Compound	Space group	System	Method	Remark	Result
H-passivated Ge(001) (2×1) in which the first atom's dimer partner is one Sb atom	-	reaction H* + H* → H2(g) (recombinative desorption) at neighbouring atoms of two dimers in one row (Ge-H and Ge-H), H-free Sb, 2.56 nm² cell	rev-vdW-DF2//r2SCAN+rVV10	not checked against measurements	overall reaction energy, products separated 1.12 eV; ΔEr to the adsorbed product state, prior to desorption 1.06 eV; energy needed to release the adsorbed product into the gas phase 0.06 eV
hydroxylated (101) surface of α-cristobalite SiO2, 4.9 OH nm⁻², all single silanols	-	reaction O-HfI3* + NH3 → O-HfI2(NH2)* + HI (co-reactant's ligand exchange; following O-H* + HfI4 → O-HfI3* + HI; the grafted Hf is bonded to one O and one OH of the surface), lateral cell area of 1.63 nm²	r2SCAN+rVV10	-	d_Hf-N (new bond, final state) 2.03 angstrom; d_H-O (new bond, final state) 0.98 angstrom
Si-N bond-breaking reaction in wet etching of silicon nitride (modeled as a Si(OH)3-NH2 cluster) by aqueous HF2⁻ with NH4⁺	-	associative route in 1 M pre-associated etchant with 3 extra explicit solvent waters	PBE0-D3(BJ)/SMD//B3LYP-D4	this method missed its lab check; the change with temperature is unreliable; ωB97M-V's Si-N barriers are far below those from measured etch rates	base-10 logarithm of the per-bond Eyring rate in s⁻¹ at 80 °C and a pre-associated etchant concentration of 1 mol L⁻¹ 8.5
the gas-phase dissociative ionization e⁻ + Ru(CO)4(CNMe) → Ru(CO)3(CNMe) + CO⁺ + 2 e⁻	-	CNMe: methyl isocyanide	B2GP-PLYP-D3(BJ)//ωB97X-D3(BJ)	not checked against measurements	thermochemical reaction threshold ΔE(0 K) 15.44 eV
Ru(0001) (clean surface)	-	bis(cyclopentadienyl)ruthenium adsorbed on a full inhibitor layer of bis(dimethylamino)dimethylsilane (bound by SiMe2(NMe2)2 → SiC6H17N2* + ½ H2; 1.9 per nm²), less one molecule per cell,, 1.57 nm² surface unit cell, gas-phase pressure of 10 Pa	transition-state theory on r2SCAN+rVV10	not checked against measurements; it binds more strongly between the inhibitors; rates may be too high at low temperature; with estimated vibrations	log10(θ) at adsorption-desorption equilibrium for the intact molecule, 250 °C, reactions ignored -3.1
Ta substituting for one Mo atom at a depth of 1.2 Å in Si-terminated hexagonal MoSi2(10-11)	-	-	RPBE on rescaled rev-vdW-DF2 geometries	the same calculation in rev-vdW-DF2 missed its lab check on pure metals	substitution energy of Ta for Mo relative to bulk Ta and bulk Mo 0.18 eV; E_seg (vs. equivalent site 4.6 Å deep, negative when this site is preferred) 0.07 eV
tetragonal (P42/nmc) HfO2 co-doped with 6.25 at.% Y and 6.25 at.% Nb (cation basis)	-	film constrained in plane to the (001) net of the polar phase, biaxially strained by 0%, own lowest-energy orientation, alloy modeled by one Hf28Y2Nb2O64 SQS	r2SCAN+rVV10	not checked against measurements; the tetragonal cell is distorted, and is tetragonal only on average	minimum pseudocubic lattice parameter 5.030 angstrom; middle pseudocubic lattice parameter 5.069 angstrom; pseudocubic long-axis length 5.240 angstrom
cyclo-CH(O)CHCHCHCHCH adsorption structure on Rh(211)	-	-	r2SCAN+rVV10//rev-vdW-DF2	the same calculation in rev-vdW-DF2 missed its lab check; the slab's lower magnetic state isn't used	E_form (ref. H2O(g), CH4(g), H2(g)) 5.62 eV
InAs (indium monoarsenide)	-	B_In, N_defect = 1E+20 cm-3, zero defect charge	r2SCAN + T-matrix and Boltzmann transport	this method missed its lab check; the host's gap nearly or wholly closes in this functional	lattice thermal conductivity at 300 K with a boundary scattering length of 20 nm 2.60 W/m-K; lattice thermal conductivity at 300 K with a boundary scattering length of 100 nm 5.11 W/m-K; lattice thermal conductivity at 300 K with a boundary scattering length of 1000 nm 9.79 W/m-K
SiC (carborundum)	P63mc	substitutional Te on the Si site at the (4,1) stacking fault on the (0001) plane, 4H polytype, Zhdanov notation read towards the Si face, charge state 0	PBEsol on rescaled r2SCAN geometries (VASP)	not checked against measurements	E_seg (site nearest the SF plane vs. bulk h site, negative = bound) -0.298 eV; ΔE_seg = E(lowest-energy site near fault) − E(bulk hexagonal site) -0.340 eV
HfZrO4 (hafnium zirconate)	P-1	Ti_Zr, alloy with an ordered atomic arrangement	HSE06 hybrid DFT	less sure for a partly filled d or f shell; a charge may not be stable; the host's gap may be too narrow; this method missed its lab check	transition level ε(−/2−) measured from the VBM 5.25 eV; transition level ε(−/2−) measured down from the CBM 0.20 eV
Na interstitial in a-Si4O5N2	-	mean over the most stable site of each cell	HSE06 on r2SCAN geometries	not checked against measurements; a learned potential made the glass; charge or spin leaves the guest in some cells	transition level ε(+/0) measured from the VBM 3.53 eV
amorphous HfO2 with 6.7 OH per nm²	-	bis(ethylcyclopentadienyl)ruthenium adsorbed on a full inhibitor layer of 3-hexyne (bound by hexyne + H* → C6H11*; 2.5 per nm²), 1.19 nm² cell	transition-state theory on HSE06-D3(BJ)//r2SCAN+rVV10	not checked against measurements; one patch of a glass that a learned potential made; with estimated vibrations	Arrhenius activation energy of molecular desorption at 250 °C 0.64 eV; log10(k_des/s⁻¹) for molecular desorption at 150 °C 10.6; log10(k_des/s⁻¹) for molecular desorption at 250 °C 12.1; log10(k_des/s⁻¹) for molecular desorption at 350 °C 13.1
gaseous TaCl3(NMe2)	-	name: trichloro(dimethylamido)tantalum	ωB97M-V//ωB97X-D3(BJ)	-	ΔE_relax (cation, neutral geometry → cation geometry) -0.48 eV
N vacancy with added Cl near the interface of SiO2 on Si3N4	-	1.1 angstroms inside the SiO2 (amorphous) from interface 1	TASK	one site in one model; shallow levels aren't counted	stable defect charge at EF − EV = 0, with EV that of a-Si3N4 2 e
(100)-oriented HfF4 surface	-	reaction Hf(C2H5)* + F* + C2H6(g) → Hf(C2H5)2* + HF(g) at a top Hf atom (originally bonded to 6 F), A = 1.52 nm² per surface cell	ωB97M-V//r2SCAN+rVV10	not checked against measurements	reaction energy of the ligand's uptake 2.77 eV
O-site vacancy in an amorphous InGaZnO4 model cooled at 3 K/ps	-	number of atoms: 168, sample index: 5	r2SCAN + transition-state theory	a learned potential made the glass; not checked against measurements	diffusion activation energy of the defect (charge state +2, 100–400 °C) 1.62 eV; log10 D0 (cm²/s), q = +2, 100–400 °C -0.8
antipolar orthorhombic (Pbca) Hf0.5Zr0.5O2 with Al on 6.25% of the cation sites and compensating vacancies on 1.56% of the O sites	-	clamped to the polar phase's (001) plane at 0% biaxial strain, in its own lowest orientation, one quasi-random Hf15Zr15Al2O63 cell	DFT-LDA	not checked against measurements	energy relative to the polar orthorhombic Pca2_1 film -1.2 meV per formula unit
F_O in amorphous In-Ga-Zn-O (In:Ga:Zn = 2:2:1)	-	O site with d(O–Ga) = 1.83 Å, d(O–Zn) = 1.99 Å, d(O–In) = 2.18 Å in the defect-free cell	HISS	a learned potential made the glass; not checked against measurements; one site in one model	transition level ε(+/−) measured down from the CBM -0.72 eV
surface reaction SiBr3_ads → SiBr2_ads + Br_ads on single-crystal Mo(111)	-	-	harmonic transition-state theory on RPBE//rev-vdW-DF2	-	base-10 logarithm of the forward reaction rate constant in s⁻¹ at 200 °C 11.5; base-10 logarithm of the forward reaction rate constant in s⁻¹ at 300 °C 11.7; base-10 logarithm of the forward reaction rate constant in s⁻¹ at 400 °C 11.9; log₁₀(k_−1/s⁻¹), reverse step, per site with θ = 1 for each reacting adsorbate, T = 300 °C 3.1
corundum (aluminum(III) oxide)	-	Fe_Al, total spin moment of 4 μB in the -1 charge state and 3 μB in the -2 charge state	HSE06 + one-dimensional multiphonon theory	other routes probably dominate; depends on where the coupling is taken; such values missed their lab check badly, and real capture can be far faster	electron capture cross section by direct multiphonon emission at 300 K for the defect in charge state -1 3.9e-20 cm²; electron capture cross section by direct multiphonon emission at 150 K for the defect in charge state -1 8.8e-21 cm²; electron capture cross section by direct multiphonon emission at 450 K for the defect in charge state -1 8.6e-20 cm²; electron capture coefficient Cn at 300 K by direct multiphonon capture, initial charge state -1 7.4e-13 cm³/s; activation energy of the electron capture cross-section near 300 K, charge state -1 0.05 eV
SiH3N(C(CH3)(NCH3))(CH3) adsorbed on Ni-terminated δ-Ni2Si(100) (axes b < a < c)	-	-	rev-vdW-DF2	some starts fell apart, so it may be short-lived	longest Si-H bond length in the adsorbate 1.79 angstrom
polar orthorhombic HfO2 (space group 29) with cation-site Ba at 3.12% and compensating O vacancies on 1.56% of the O sublattice	-	(111) layer biaxially strained by +2%, one Hf31BaO63 quasirandom cell, no configurational averaging	DFT (PBEsol)	not checked against measurements	unit-cell parameter a 5.296 angstrom; unit-cell edge b 5.063 angstrom; cell length c 5.099 angstrom
amorphous indium gallium zinc oxide with an atomic ratio of In:Ga:Zn = 2:1:2	-	Zn atom (bonded to 4 O; 3.79 Å from the defect) at an O vacancy holding one H (charge -1; as H on metal; the missing O was bonded to 2 In and 2 Zn; nearest metals Zn at 2.0 Å, In at 2.1 Å, In at 2.3 Å, Zn at 2.4 Å and Ga at 2.7 Å)	HSE06 on r2SCAN geometries	such values missed their lab check; a learned potential made the glass; it may ionize in a larger cell; metals trap two of the electrons, and in HSE06 such forms are almost never as stable as charge +1	C_Q (e²qQ/h) of ⁶⁷Zn 14.9 MHz
gaseous CH2tBu	-	name: neopentyl radical	ωB97M-V without VV10//ωB97X-D3(BJ)	-	dipole moment 0.29 D
O_i in a-Ga2O3	-	electron chemical potential at the CBM, ½O2 as the reservoir	HISS	a learned potential made the glass; not checked against measurements, and a related check on crystals missed	formation energy standard deviation among defect sites, charge 0 0.28 eV; formation energy standard deviation among defect sites, charge -2 0.47 eV
SiClI3* on Si-terminated TaSi2(10-12)	-	-	RPBE//rev-vdW-DF2	the same calculation in rev-vdW-DF2 missed its lab check	adsorption energy E_ads (negative = bound) 0.44 eV; formation energy relative to HCl(g), SiH4(g), HI(g) and H2(g) -1.96 eV
bond cleavage in adsorbed SiHN(C(CH3)(NCH(CH3)2))(CH(CH3)2) yielding the adsorbates SiN(C(CH3)(NCH(CH3)2))(CH(CH3)2) and H on CoSi(100) with mixed Co/Si termination	-	-	r2SCAN+rVV10//rev-vdW-DF2	not checked against measurements; the slab's lower magnetic state isn't used	reaction energy relative to isolated adsorbed species, without coadsorbate interactions 0.21 eV
hexagonal Laves phase LuOs2	-	DFT-r2SCAN optimised crystal structure	LAK + Boltzmann transport with a constant mean free path	the same calculation in r2SCAN missed its lab check; so anisotropic that a polycrystal's value can lie far from the mean	effective carrier density derived from the magnitude of the averaged Hall coefficient at 295 K 3.74 ×10²² cm⁻³; Hall mobility at 295 K divided by the mean free path in nm 1.54 cm² V⁻¹ s⁻¹
amorphous indium gallium zinc oxide with an atomic ratio of In:Ga:Zn = 1:1:4	-	O atom (bonded to 4 Zn; 3.55 Å from the defect) at an O vacancy (charge +2; the missing O was bonded to 2 Ga and 1 Zn; nearest metals Zn at 2.6 Å, Ga at 3.0 Å, Zn at 3.1 Å, Ga at 3.1 Å and In at 3.1 Å)	r2SCAN meta-GGA	not checked against measurements; a learned potential made the glass; includes a lasting rearrangement of the glass; without the cell's charged background, about 0.2 eV higher per unit of positive charge; with the core hole its sign may differ	initial-state O 1s binding energy relative to the average for oxygen in the defect-free film -0.31 eV; initial-state O 1s core-level binding energy shift relative to the same atom in the defect-free structure 0.04 eV
gas-phase reaction AlH3(NEtMe2) + NH3 → AlH2(NH2)(NEtMe2) + H2	-	-	CCSD(T)//PBE0-D3(BJ)	not checked against measurements	reaction enthalpy at 298 K -66.9 kJ mol⁻¹
one Ru adatom on surface-alloyed Ta(110) (top-layer atomic ratio Ru:Ta = 1:3)	-	-	r2SCAN+rVV10	the added element's arrangement is assumed	nearest-neighbor Ta distance at the lowest-energy site 2.41 angstrom; adatom z coordinate at its ground-state site, with the clean surface's topmost atom at z = 0 1.69 angstrom; Bader charge in the ground-state adsorption site -0.87 e; abs(μ_spin) on the adatom (Hirshfeld, lowest site) 0.00 μB